Relaxed structures from a DFT study of N on O's site near the interface of amorphous Al2O3 on amorphous In3GaZn2O8

They can include metastable forms and reference structures, such as a clean host or a free molecule. Learned potentials proposed many of the starting structures, and made any amorphous part.

A periodic cell (Al52Ga10In30NO157Zn20, charge +1), relaxed in r2SCAN:
270
Lattice="11 0 0 0 11 0 0 0 26.1985" pbc="T T T"
O 7.543 9.474 0.244
O 0.347 10.063 0.202
In 8.235 3.534 0.422
In 2.56 3.748 0.647
O 5.523 7.151 0.602
Zn 6.983 0.249 0.844
Zn 3.614 0.345 0.799
O 9.22 5.207 0.996
Ga 5.725 5.269 1.056
In 3.46 7.456 1.103
O 1.314 7.726 1.148
In 9.4 9.107 1.084
O 5.99 3.201 1.162
O 3.849 5.22 1.422
In 0.099 6.015 1.429
Zn 0.054 2.425 1.622
O 9.186 2.252 1.716
O 3.273 9.67 1.737
O 3.292 2.049 1.915
Zn 1.339 9.722 1.96
O 1.029 3.999 2.262
O 5.852 0.122 2.43
O 9.45 7.498 2.409
O 0.864 0.799 2.557
O 8.845 10.539 2.551
Zn 8.458 5.746 2.715
In 5.331 2.128 2.802
O 6.527 5.65 2.751
O 3.933 7.268 3.167
Zn 4.118 5.199 3.424
Ga 10.318 0.106 3.499
Ga 2.337 1.55 3.472
Zn 8.87 2.746 3.541
O 0.571 6.524 3.619
O 0.236 9.452 3.625
In 4.278 9.462 3.575
O 7.163 1.981 3.943
O 9.439 4.524 4.013
Ga 10.192 7.746 4.123
O 4.709 3.539 4.203
O 6.152 8.933 4.203
In 7.258 10.713 4.153
O 3.554 0.387 4.269
In 0.643 4.45 4.323
Zn 2.311 7.136 4.301
O 10.045 1.515 4.601
In 6.409 6.901 4.575
O 2.651 5.302 4.827
O 1.766 2.595 4.877
O 8.537 7.145 5.012
O 2.944 8.735 5.222
Zn 1.174 9.505 5.372
In 6.312 2.9 5.626
O 8.841 10.179 5.562
O 6.843 5.018 5.682
O 10.841 8.118 5.901
Zn 4.306 0.523 6.046
O 6.338 0.504 5.986
In 8.954 5.021 6.062
In 3.141 3.904 6.191
O 0.103 4.864 6.316
O 5.154 6.96 6.28
In 9.15 1.062 6.464
Zn 1.171 1.603 6.505
O 4.516 2.395 6.614
O 8.132 2.976 6.74
In 8.866 8.433 6.843
O 1.195 10.677 6.853
Zn 0.384 6.593 7.07
In 3.881 8.286 7.132
Zn 5.855 5.501 7.318
O 10.613 1.981 7.513
O 4.288 10.331 7.62
O 2.116 2.851 7.723
O 9.358 6.459 7.659
O 1.78 7.795 7.868
O 7.162 8.766 8.003
In 6.42 10.78 8.006
O 4.162 4.737 8.073
Ga 0.927 9.506 8.215
O 8.345 0.578 8.372
In 3.987 2.57 8.698
In 7.766 2.79 8.838
O 10.166 9.202 8.793
O 5.93 1.731 8.921
O 6.82 4.841 8.915
In 0.372 3.047 9.073
Zn 8.627 5.621 9.245
O 4.363 8.069 9.255
O 9.435 3.873 9.692
Zn 2.272 7.546 9.807
O 1.806 9.693 9.842
In 6.551 8.184 9.926
In 3.941 10.155 9.868
O 3.239 1.124 10.018
In 4.812 5.235 10.039
In 9.269 0.091 10.149
O 6.062 10.23 10.224
Ga 10.136 8.079 10.327
O 10.837 1.384 10.385
O 1.829 3.779 10.36
O 8.49 7.216 10.417
O 0.514 6.941 10.591
Zn 1.475 0.47 10.674
O 4.627 3.285 10.731
Zn 5.947 1.687 10.93
O 7.941 1.686 10.859
O 3.187 6.34 11.037
O 6 6.505 11.168
Ga 2.98 2.793 11.54
O 9.841 9.535 11.519
In 9.237 2.958 11.811
In 1.397 5.347 11.79
O 3.736 9.595 12.019
Zn 7.864 6.393 12.143
O 2.079 1.352 12.325
In 4.446 7.527 12.27
O 10.858 3.979 12.402
O 5.343 1.247 12.707
O 8.01 4.549 12.654
O 6.245 8.57 12.661
Zn 5.584 10.367 12.713
O 2.867 4.131 12.833
O 9.988 1.417 13.264
Ga 9.915 8.993 13.294
O 8.712 7.578 13.505
Ga 0.792 1.606 13.572
In 2.529 9.665 13.709
O 0.656 8.596 13.834
O 0.757 5.83 13.857
O 3.385 7.585 13.993
Al 10.909 4.338 14.108
Ga 5.91 2.036 14.238
O 5.702 3.887 14.263
Al 7.546 4.204 14.318
Zn 3.909 4.53 14.267
O 7.713 2.413 14.535
In 7.103 8.488 14.563
O 0.915 3.051 14.714
O 6.354 10.444 14.667
N 1.294 0.21 14.809
O 9.392 9.927 14.837
Al 0.769 7.172 14.907
O 9.471 4.501 15.139
In 9.182 1.062 15.195
O 7.288 5.676 15.399
Al 3.641 7.582 15.817
O 3.064 9.315 15.785
O 2.055 1.021 15.934
O 4.048 5.701 15.879
O 10.234 7.274 15.864
O 5.597 7.637 15.941
O 5.275 1.552 15.977
Al 8.966 6.017 16.013
O 1.926 6.823 16.165
Al 6.184 0.043 16.29
Al 9.729 8.951 16.302
Al 1.241 2.623 16.441
O 2.992 3.436 16.387
Al 5.763 5.804 16.403
Al 1.801 10.329 16.401
O 8.068 8.383 16.618
O 10.433 2.037 16.663
Al 2.388 5.146 16.678
O 7.869 0.353 16.799
Al 4.54 2.815 17.017
O 0.655 4.317 17.049
O 0.238 9.69 17.037
Al 9.809 3.6 17.3
O 5.725 4.137 17.271
O 5.506 9.832 17.38
Al 6.51 8.244 17.486
O 8.908 5.178 17.592
O 8.091 2.877 17.805
O 3.803 7.785 17.853
O 6.592 6.385 17.973
Al 7.277 4.428 18.123
O 2.599 10.469 18.109
Al 7.933 1.22 18.331
Al 4.059 9.449 18.292
O 2.539 5.311 18.431
O 4.169 1.948 18.52
O 1.437 2.376 18.511
Al 0.724 9.621 18.771
Al 2.684 6.974 18.939
Al 2.575 1.102 19.013
Al 1.067 4.387 19.004
O 10.298 3.492 19.134
O 6.485 0.62 19.167
O 1.325 8.046 19.188
O 6.794 8.541 19.241
O 9.345 0.873 19.361
O 10.102 9.109 19.374
Al 10.893 1.821 19.474
O 0.043 5.786 19.451
O 0.828 0.188 19.622
Al 7.187 6.811 19.688
O 7.498 4.72 19.872
Al 9.426 5.04 19.914
Al 10.616 7.444 19.949
Al 5.114 1.538 20.029
O 8.897 6.807 20.026
O 4.469 9.412 20.096
Al 6.343 9.993 20.282
Al 9.428 10.387 20.339
O 3.415 6.788 20.526
O 3.34 0.918 20.587
O 1.853 4.253 20.808
O 5.912 6.388 20.859
O 5.928 2.829 20.995
O 7.919 10.222 21.097
O 0.47 1.932 21.205
Al 6.129 4.636 21.32
Al 4.796 7.752 21.281
O 5.564 0.354 21.398
Al 0.925 0.222 21.57
O 9.817 4.644 21.603
Al 2.921 5.473 21.58
O 2.024 9.828 21.571
Al 3.774 10.424 21.572
O 0.085 7.46 21.655
O 10.36 10.471 21.805
O 6.111 8.792 21.935
Al 1.365 3.114 22.076
O 4.346 4.58 22.17
Al 6.507 1.661 22.352
Al 1.654 8.17 22.394
Al 0.065 5.768 22.517
O 3.603 8.32 22.562
O 8.169 2.285 22.705
O 1.859 6.297 22.731
Al 7.474 9.576 22.677
O 7.162 4.86 22.828
O 2.755 2.472 23.019
Al 8.803 4.109 22.968
O 0.607 4.063 23.308
O 3.963 10.932 23.341
O 1.032 0.504 23.438
Al 4.141 3.443 23.52
O 8.897 8.877 23.481
Al 10.35 9.961 23.473
O 6.971 0.08 23.575
O 5.572 2.409 23.699
O 9.766 5.875 23.758
Al 2.664 0.931 23.914
O 0.702 8.832 23.864
O 4.955 6.428 24.026
Al 6.501 5.754 24.232
Al 4.106 7.904 24.2
Al 8.58 1.56 24.296
Al 9.184 7.355 24.437
Al 5.385 10.8 24.4
O 9.822 0.318 24.583
O 9.333 3.361 24.6
O 5.354 9.083 24.814
O 7.496 7.097 24.86
Al 0.064 3.848 24.958
O 3.989 3.398 25.303
O 2.773 8.03 25.325
Al 0.533 0.604 25.363
O 2.345 0.631 25.579
Al 5.673 2.598 25.602
O 6.547 4.593 25.566
Al 0.984 8.407 25.627
O 7.457 1.791 25.663
O 10.223 7.775 25.787
Al 6.511 8.21 25.846
O 5.176 0.778 25.858
O 0.442 2.331 25.855
O 1.004 4.96 25.953

A periodic cell (Al52Ga10In30NO157Zn20, charge +1), relaxed in r2SCAN:
270
Lattice="11 0 0 0 11 0 0 0 26.1985" pbc="T T T"
O 0.329 10.066 0.214
O 7.534 9.47 0.255
In 8.243 3.509 0.402
In 2.553 3.75 0.645
O 5.545 7.157 0.635
Zn 6.921 0.23 0.814
Zn 3.591 0.34 0.776
O 9.219 5.176 1.02
Ga 5.731 5.266 1.052
In 3.47 7.454 1.106
In 9.393 9.111 1.083
O 5.974 3.191 1.162
O 1.319 7.733 1.165
O 3.853 5.218 1.426
In 0.081 6.037 1.413
Zn 0.049 2.426 1.623
O 9.183 2.234 1.721
O 3.272 9.676 1.741
O 3.296 2.039 1.917
Zn 1.337 9.711 1.959
O 1.042 3.976 2.276
O 5.847 0.104 2.445
O 9.438 7.494 2.414
O 0.865 0.794 2.563
O 8.852 10.518 2.581
Zn 8.455 5.727 2.721
In 5.329 2.119 2.801
O 6.519 5.628 2.771
O 3.942 7.272 3.173
Zn 4.129 5.193 3.421
Ga 10.329 0.1 3.501
Ga 2.339 1.541 3.467
Zn 8.876 2.73 3.54
O 0.57 6.519 3.617
O 0.244 9.444 3.636
In 4.289 9.466 3.564
O 7.164 1.971 3.939
O 9.441 4.506 4.024
Ga 10.194 7.741 4.119
In 7.269 10.699 4.147
O 4.707 3.526 4.223
O 3.552 0.38 4.278
In 0.65 4.449 4.312
Zn 2.313 7.133 4.286
O 6.144 8.931 4.251
O 10.055 1.5 4.617
In 6.416 6.89 4.571
O 2.658 5.298 4.823
O 1.778 2.581 4.887
O 8.541 7.128 5.018
O 2.939 8.733 5.225
Zn 1.175 9.505 5.38
In 6.325 2.875 5.629
O 8.84 10.161 5.58
O 6.856 4.995 5.698
O 10.848 8.105 5.903
Zn 4.323 0.501 6.04
O 6.357 0.504 5.988
In 8.969 4.999 6.066
In 3.166 3.874 6.157
O 0.121 4.854 6.311
O 5.137 6.908 6.263
In 9.168 1.033 6.473
Zn 1.163 1.616 6.505
O 4.524 2.369 6.624
O 8.146 2.95 6.747
In 8.881 8.406 6.842
O 1.117 10.691 6.861
Zn 0.4 6.578 7.062
In 3.885 8.262 7.111
Zn 5.855 5.476 7.313
O 10.607 2.08 7.475
O 4.301 10.305 7.607
O 2.121 2.836 7.732
O 9.371 6.431 7.663
O 1.783 7.783 7.867
O 7.159 8.734 7.966
In 6.445 10.758 7.992
O 4.17 4.708 8.067
Ga 0.922 9.487 8.216
O 8.376 0.564 8.384
In 3.997 2.545 8.7
In 7.776 2.771 8.842
O 10.171 9.17 8.797
O 5.944 1.707 8.916
O 6.825 4.824 8.902
In 0.38 3.048 9.111
O 4.375 8.024 9.219
Zn 8.634 5.605 9.25
O 9.436 3.855 9.706
Zn 2.288 7.523 9.806
O 1.826 9.669 9.829
In 6.566 8.159 9.891
In 3.974 10.1 9.852
O 3.281 1.076 10.014
In 4.815 5.214 10.04
In 9.268 0.084 10.189
O 6.096 10.204 10.184
O 10.9 1.313 10.312
Ga 10.155 8.066 10.338
O 1.847 3.767 10.379
O 8.507 7.207 10.408
O 0.536 6.932 10.617
Zn 1.536 0.443 10.659
O 4.63 3.261 10.717
Zn 5.949 1.626 10.915
O 7.951 1.682 10.859
O 3.202 6.32 11.041
O 6.015 6.499 11.131
O 9.854 9.527 11.524
Ga 3.004 2.806 11.576
In 1.416 5.343 11.831
In 9.172 3.008 11.852
O 3.765 9.523 11.978
Zn 7.859 6.435 12.15
O 2.077 1.345 12.305
In 4.494 7.467 12.289
O 10.841 4.002 12.389
O 7.912 4.57 12.581
O 5.307 1.222 12.677
O 6.261 8.546 12.675
O 2.89 4.132 12.849
Zn 5.556 10.337 12.766
O 9.927 1.421 13.237
Ga 9.909 8.993 13.305
Ga 0.736 1.469 13.54
O 8.707 7.59 13.512
In 2.516 9.481 13.641
O 0.62 8.444 13.778
O 0.853 5.722 13.968
O 3.411 7.541 14.004
Al 10.931 4.259 14.115
Ga 5.871 2.061 14.19
O 5.657 3.906 14.226
Al 7.501 4.239 14.269
O 7.678 2.437 14.449
Zn 3.829 4.498 14.384
N 1.27 10.947 14.541
In 7.099 8.481 14.593
O 0.897 2.906 14.689
O 6.352 10.447 14.66
O 9.468 9.969 14.839
O 9.412 4.524 14.971
Al 0.728 7.113 14.96
In 9.106 1.1 15.204
O 7.256 5.727 15.34
O 3.079 9.382 15.746
O 5.226 1.57 15.909
O 4.036 5.77 15.915
Al 8.956 5.969 15.938
O 10.187 7.263 15.87
Al 3.634 7.631 15.864
O 5.6 7.686 15.954
O 1.908 6.882 16.211
Al 6.127 0.06 16.279
O 2.992 3.526 16.261
Al 9.753 8.97 16.326
Al 1.821 10.48 16.343
Al 1.2 2.647 16.446
Al 5.756 5.857 16.402
O 8.059 8.496 16.614
O 10.371 2.073 16.657
Al 2.356 5.191 16.701
O 7.806 0.406 16.784
O 2.042 1.149 16.838
Al 4.526 2.868 16.944
O 0.632 4.311 17.021
O 0.275 9.703 16.975
O 5.728 4.178 17.212
Al 9.767 3.574 17.408
O 5.479 9.855 17.395
O 8.871 5.151 17.506
Al 6.524 8.289 17.498
O 8.031 2.88 17.837
O 3.829 7.757 17.872
O 6.61 6.418 17.965
Al 7.253 4.453 18.115
O 2.569 10.275 18.212
Al 7.894 1.224 18.349
O 4.191 2.037 18.444
Al 4.071 9.412 18.351
O 2.527 5.306 18.452
Al 2.537 1.15 18.724
Al 0.805 9.623 18.718
O 1.413 2.571 18.807
Al 2.689 6.965 18.962
Al 1.089 4.376 19.096
O 6.448 0.616 19.173
O 10.188 3.498 19.192
O 1.31 8.007 19.184
O 6.804 8.565 19.251
O 10.125 9.101 19.3
O 9.311 0.887 19.365
O 0.015 5.761 19.451
O 0.77 0.216 19.579
Al 10.867 1.854 19.553
Al 7.188 6.829 19.696
O 7.481 4.757 19.868
Al 10.637 7.445 19.927
Al 5.058 1.569 19.97
Al 9.41 5.049 19.974
O 8.899 6.821 20.044
O 4.5 9.385 20.142
Al 6.349 10.016 20.3
Al 9.446 10.366 20.284
O 3.334 0.905 20.4
O 3.406 6.794 20.558
O 1.815 4.322 20.904
O 5.905 6.416 20.872
O 5.888 2.861 20.966
O 7.938 10.235 21.087
O 0.411 1.919 21.288
Al 6.106 4.662 21.323
Al 4.795 7.787 21.304
O 5.539 0.392 21.395
Al 0.92 0.205 21.493
Al 3.766 10.508 21.491
O 9.81 4.645 21.649
O 0.119 7.441 21.64
O 2.05 9.843 21.556
Al 2.915 5.512 21.654
O 10.377 10.419 21.759
O 6.131 8.81 21.974
Al 1.347 3.11 22.1
O 4.336 4.592 22.213
Al 6.473 1.704 22.304
Al 1.67 8.168 22.402
Al 0.082 5.767 22.546
O 3.591 8.283 22.592
O 8.138 2.288 22.694
Al 7.52 9.583 22.671
O 7.152 4.86 22.832
O 1.859 6.315 22.816
O 2.739 2.42 23.008
Al 8.781 4.08 22.98
O 0.619 4.059 23.345
O 3.951 10.922 23.306
O 0.987 0.432 23.446
Al 4.113 3.413 23.521
O 8.937 8.896 23.489
Al 10.406 9.995 23.451
O 7.002 0.089 23.586
O 5.557 2.397 23.694
O 9.797 5.887 23.796
Al 2.623 0.871 23.893
O 0.709 8.813 23.872
O 4.962 6.43 24.097
Al 6.511 5.755 24.242
Al 4.101 7.901 24.219
Al 8.494 1.48 24.264
Al 9.205 7.375 24.438
Al 5.379 10.797 24.361
O 9.797 0.316 24.584
O 9.307 3.355 24.606
O 5.345 9.091 24.827
O 7.511 7.105 24.858
Al 0.034 3.858 24.971
O 3.977 3.39 25.305
Al 0.499 0.609 25.369
O 2.777 8.042 25.355
O 2.319 0.624 25.569
Al 5.657 2.589 25.6
O 6.557 4.593 25.579
Al 0.985 8.407 25.633
O 7.428 1.779 25.667
O 5.158 0.762 25.841
O 10.228 7.763 25.817
Al 6.508 8.206 25.837
O 0.428 2.336 25.865
O 0.989 4.958 25.976

A periodic cell (Al52Ga10In30NO157Zn20, charge +3), relaxed in r2SCAN:
270
Lattice="11 0 0 0 11 0 0 0 26.1985" pbc="T T T"
O 0.312 10.083 0.225
O 7.523 9.482 0.258
In 8.214 3.53 0.424
O 5.508 7.172 0.596
In 2.555 3.744 0.66
Zn 6.907 0.246 0.786
Zn 3.581 0.341 0.774
O 9.244 5.178 0.995
Ga 5.723 5.295 1.03
In 3.444 7.462 1.082
In 9.386 9.111 1.073
O 5.995 3.211 1.155
O 1.302 7.748 1.151
O 3.853 5.22 1.426
In 0.105 6.03 1.424
Zn 0.05 2.416 1.633
O 9.182 2.235 1.708
O 3.277 9.672 1.733
O 3.313 2.028 1.937
Zn 1.34 9.718 1.953
O 1.054 3.961 2.288
O 5.859 0.115 2.439
O 9.485 7.489 2.401
O 0.878 0.784 2.57
O 8.889 10.506 2.597
O 6.553 5.644 2.728
Zn 8.49 5.727 2.7
In 5.353 2.129 2.786
O 3.955 7.267 3.152
Zn 4.129 5.186 3.407
Ga 10.358 0.086 3.527
Ga 2.357 1.51 3.48
Zn 8.904 2.73 3.529
In 4.319 9.445 3.541
O 0.602 6.498 3.63
O 0.284 9.433 3.66
O 7.193 1.96 3.931
O 9.481 4.506 4.011
Ga 10.248 7.74 4.105
In 7.303 10.695 4.12
O 4.727 3.526 4.228
O 6.188 8.928 4.201
O 3.536 0.319 4.305
In 0.675 4.419 4.331
Zn 2.344 7.111 4.28
In 6.449 6.89 4.512
O 10.091 1.516 4.616
O 2.671 5.276 4.835
O 1.804 2.539 4.919
O 8.587 7.126 4.992
O 3 8.675 5.254
Zn 1.245 9.479 5.376
In 6.38 2.871 5.607
O 6.912 4.969 5.633
O 8.895 10.17 5.572
O 10.904 8.085 5.927
Zn 4.383 0.447 6.023
O 6.4 0.461 5.988
In 9 5.019 6.041
In 3.223 3.815 6.11
O 5.256 6.938 6.244
O 0.132 4.784 6.358
In 9.224 1.046 6.466
Zn 1.261 1.517 6.547
O 4.596 2.318 6.604
O 8.212 2.949 6.75
In 8.913 8.391 6.772
O 1.312 10.592 6.903
Zn 0.432 6.534 7.067
In 3.913 8.176 7.114
Zn 5.946 5.473 7.25
O 10.717 1.781 7.644
O 4.378 10.258 7.647
O 9.403 6.457 7.656
O 2.21 2.802 7.756
O 4.245 4.694 7.994
O 1.808 7.693 7.956
O 7.264 8.727 7.983
In 6.527 10.736 7.981
Ga 0.972 9.407 8.236
O 8.405 0.582 8.386
In 4.121 2.568 8.653
In 7.816 2.793 8.814
O 6.911 4.855 8.877
O 5.992 1.669 8.978
In 0.452 3.06 9.032
O 10.264 9.213 8.98
O 4.445 7.825 9.191
Zn 8.684 5.684 9.257
O 9.542 3.936 9.683
O 1.94 9.695 9.814
In 4.033 10.119 9.755
In 4.855 5.372 9.899
Zn 2.371 7.441 9.883
In 6.698 8.083 9.864
In 9.419 0.127 10.109
O 3.283 1.238 10.206
O 6.155 10.101 10.175
O 1.809 3.797 10.429
O 10.938 1.47 10.55
Ga 10.228 8.091 10.534
Zn 1.514 0.419 10.622
O 8.611 7.17 10.582
O 4.769 3.416 10.657
O 8.062 1.757 10.848
O 0.644 6.982 10.827
Zn 6.076 1.871 10.992
O 6.115 6.473 11.143
O 3.277 6.222 11.185
Ga 3.167 2.796 11.354
O 9.836 9.608 11.621
In 9.216 3.218 11.702
O 3.97 9.372 11.731
In 1.479 5.248 11.936
In 4.675 7.415 12.325
Zn 5.83 10.252 12.261
Zn 7.855 6.43 12.366
O 1.902 0.541 12.559
O 5.43 1.046 12.579
O 10.943 3.5 12.738
O 7.919 4.49 12.654
O 6.483 8.536 12.699
O 2.743 3.636 12.909
In 2.506 9.584 13.112
Ga 0.748 1.809 13.202
Ga 10.26 9.875 13.395
O 10.31 0.71 13.616
O 0.73 5.729 13.868
O 3.47 7.763 13.906
O 0.696 8.741 13.863
O 5.652 3.429 14.14
O 8.472 7.033 14.092
Ga 6.021 1.561 14.258
Al 7.408 3.951 14.283
O 7.818 2.181 14.394
Zn 3.855 3.913 14.421
Al 0.085 4.183 14.555
In 7.239 8.647 14.637
O 0.983 2.625 14.795
O 6.37 10.593 14.792
Al 0.695 7.192 14.858
O 9.253 9.793 14.941
O 9.41 4.325 15.148
N 2.686 10.069 15.224
In 9.195 1.034 15.43
O 7.098 5.299 15.424
Al 3.776 7.436 15.647
O 4.037 5.639 15.704
Al 8.808 6.026 15.662
O 10.27 7.224 15.91
O 5.62 7.578 15.895
O 3.464 9.376 15.905
O 2.018 6.984 15.995
O 5.27 1.504 16.093
O 3.038 3.476 16.301
O 0.691 4.463 16.403
Al 5.697 5.735 16.397
Al 9.703 8.829 16.407
Al 6.194 0.05 16.497
Al 1.249 2.691 16.568
Al 2.366 5.228 16.559
O 8.023 8.402 16.721
Al 1.656 10.592 16.696
O 10.41 2.128 16.814
O 7.888 0.346 16.953
O 2.048 1.189 16.97
O 0.165 9.757 17.035
Al 4.53 2.809 17.057
Al 9.605 3.704 17.207
O 5.603 4.17 17.36
O 8.8 5.291 17.425
O 5.421 9.756 17.394
Al 6.458 8.175 17.507
O 7.965 2.933 17.744
O 3.808 7.686 17.849
O 6.51 6.381 17.982
Al 7.223 4.536 18.077
O 2.515 10.181 18.231
O 2.36 5.342 18.329
Al 7.847 1.324 18.423
Al 4.034 9.324 18.39
O 4.099 2.051 18.565
O 1.371 2.748 18.681
Al 2.459 1.248 18.853
Al 2.631 6.953 18.946
Al 0.763 9.641 18.871
O 10.155 3.629 19.038
O 6.363 0.635 19.122
O 1.251 8.001 19.183
Al 1.084 4.457 19.262
O 6.71 8.537 19.26
O 9.252 1.005 19.442
Al 10.791 1.976 19.445
O 10.103 9.182 19.403
O 0.774 0.357 19.474
O 0.006 5.815 19.535
Al 7.137 6.814 19.71
O 7.467 4.77 19.851
Al 9.367 5.084 19.942
Al 5.003 1.567 20.043
O 8.853 6.856 20.027
Al 10.566 7.485 19.977
O 4.429 9.381 20.148
Al 6.282 9.996 20.31
Al 9.373 10.468 20.327
O 3.224 0.919 20.501
O 3.373 6.78 20.535
O 1.844 4.345 20.931
O 5.865 6.398 20.882
O 5.886 2.843 20.994
O 7.866 10.262 21.081
O 0.406 2.031 21.183
Al 6.09 4.647 21.329
Al 4.765 7.773 21.303
O 5.485 0.377 21.381
Al 0.897 0.321 21.5
O 1.923 9.852 21.471
Al 3.68 10.454 21.53
O 9.792 4.658 21.616
Al 2.917 5.546 21.7
O 0.033 7.499 21.684
O 10.331 10.564 21.765
O 6.092 8.805 21.953
Al 1.322 3.142 22.13
O 4.329 4.603 22.222
Al 6.478 1.672 22.34
Al 1.597 8.221 22.396
Al 0.032 5.802 22.541
O 3.539 8.377 22.547
O 8.134 2.315 22.706
Al 7.459 9.598 22.672
O 7.129 4.88 22.828
O 1.816 6.372 22.797
O 2.724 2.49 23.028
Al 8.772 4.141 22.984
O 0.581 4.109 23.349
O 3.898 10.943 23.31
O 0.992 0.553 23.387
Al 10.349 10.037 23.432
O 6.932 0.101 23.549
Al 4.118 3.439 23.536
O 8.9 8.93 23.461
O 5.538 2.396 23.701
O 9.716 5.9 23.761
Al 2.612 0.941 23.901
O 0.689 8.911 23.864
O 4.929 6.498 23.997
Al 6.467 5.797 24.216
Al 4.064 7.963 24.187
Al 8.561 1.593 24.288
Al 9.16 7.402 24.416
Al 5.337 10.834 24.358
O 9.804 0.354 24.582
O 9.31 3.378 24.613
O 7.467 7.146 24.834
O 5.312 9.128 24.818
Al 0.036 3.874 24.993
O 3.974 3.402 25.318
O 2.742 8.064 25.326
Al 0.491 0.622 25.38
O 2.302 0.623 25.564
Al 5.655 2.603 25.596
O 6.524 4.631 25.558
Al 0.958 8.44 25.619
O 7.428 1.801 25.652
O 5.146 0.785 25.848
O 10.209 7.791 25.772
Al 6.478 8.242 25.828
O 0.431 2.35 25.871
O 1.006 4.969 25.983
